AuCu$_{5}$ [Cm, No. 8] | r2SCAN | real dielectric function ε$_{1}$(633 nm): -11 | imaginary part of the dielectric function at 633 nm: 12
Sc$_{2}$CaTe$_{4}$ [Cmcm, No. 63] | r2SCAN+rVV10 | energy spacing of the two uppermost valence bands: 0.13 eV
VSbP$_{2}$O$_{8}$ [P2$_{1}$/m, No. 11] | r2SCAN+U | convex hull distance ΔE$_{hull}$: 79 meV/atom | density: 3.86 g/cm³ | energy of formation including the spin-orbit interaction: -2.265 eV per atom
ZnPt$_{2}$Pd$_{9}$ [P4/mmm, No. 123] | r2SCAN | magnetization: 0.19 T | spin polarisation at the Fermi level: -31 %
Sn$_{4}$RhNiBa$_{2}$ [Amm2, No. 38] | r2SCAN | average interband dielectric loss factor ε″ over the 800–2500 nm band: 20
Na2LiGaAs2 [Cmce] | r2SCAN | electron effective mass: 0.18 m0
Ti3Ni2Cu [Cmmm] | r2SCAN | d ln M/d ln V: 2.38 | bulk modulus (K): 154 GPa
ThCaTl$_{2}$Se$_{4}$ [P2/m, No. 10] | r2SCAN+rVV10 shifted to the HSE06 gap | long-wavelength refractive index: 2.67 | high-frequency dielectric constant: 7.12 | refractive index n (λ = 589 nm): 2.92 | long-wavelength Δn: 0.128 | Δn at 589 nm: 0.174 | direct-transition absorption onset at α = 1 × 10⁴ cm⁻¹: 2.86 eV
NpTl$_{3}$Rb$_{2}$S$_{6}$ [C2/m, No. 12] | r2SCAN+rVV10 | formation energy: -0.92 eV per atom
CrKP$_{2}$SeS$_{6}$ [C2, No. 5] | HSE06 | calculated min. direct gap: 3.04 eV
Sr3Al2TiO8 [P-3m1] | r2SCAN | electric field gradient V$_{zz}$ at Al: -3.88 ×10²¹ V/m² | electric field gradient asymmetry η at the aluminum nucleus: 0.00 | abs(C$_{Q}$) for Al: 13.7 MHz | position of the highest-frequency peak in the aluminum NQR spectrum: 4.12 MHz | electric field gradient V$_{zz}$ at Ti: -1.21 ×10²¹ V/m² | electric field gradient asymmetry η at the titanium nucleus: 0.00
brenkite (Ca$_{2}$CO$_{3}$F$_{2}$) | r2SCAN with spin–orbit coupling | VB spin splitting: 0.00 meV | linear spin-splitting coefficient for holes: 0.00 eV Å | conduction band spin-splitting energy: 0.00 meV | conduction-band spin-splitting coefficient α: 0.00 eV Å
C$_{12}$H$_{14}$MoO$_{3}$Si [P$\bar{1}$, No. 2] | r2SCAN+rVV10 shifted to the HSE06 gap | long-wavelength refractive index: 1.88 | high-frequency dielectric constant: 3.53 | refractive index n (λ = 589 nm): 1.96 | long-wavelength Δn: 0.096 | Δn at 589 nm: 0.154 | Abbe coefficient: 14
IrNi$_{9}$Mn$_{2}$ [P4/mmm, No. 123] | r2SCAN | magnetization: 1.30 T | spin polarisation at the Fermi level: -46 %
GaZnNa$_{2}$F$_{8}$ [Cmmm, No. 65] | HSE06 | largest sphere-integrated Zn moment magnitude: 0.32 μB | largest sphere-integrated F moment magnitude: 0.21 μB
Sr3SnSe4 [P4/mmm] | r2SCAN+rVV10 shifted to the HSE06 gap | calculated offset of the absorption onset above the band gap: 0.02 eV | direct-transition absorption onset at α = 10 × 10⁴ cm⁻¹: 1.84 eV | direct absorption coefficient at 589 nm: 22 per μm | maximum theoretical PV efficiency for a 0.5-micrometer-thick absorber (direct absorption only): 30.4 %